{"compound": "Ir", "space_group": "Fm-3m", "system": "step along [011] on the (100) surface, unreconstructed, one layer high", "method": "RPBE on rescaled PBEsol geometries", "remark": "not checked against measurements; not converged with the slab's thickness or the k-mesh; fitted to a few narrow terraces", "prefactor A of the repulsive energy per unit length A/w² between steps a distance w apart [meV Å]": 290}
{"compound": "Ru", "space_group": "P63/mmc", "system": "close-packed steps (A and B in turn) on the (0001) surface, non-reconstructed, one atomic layer in height", "method": "LDA on rescaled PBEsol geometries", "remark": "not checked against measurements; not converged with the slab's thickness or the k-mesh; not resolved from the numerical error", "prefactor A of the repulsive energy per unit length A/w² between steps a distance w apart [meV Å]": 196}